According to CHGNet 0.3.0 (machine-learned potential), half-Heusler GdPtSb has an average volume per atom of 24.6 A^3/atom.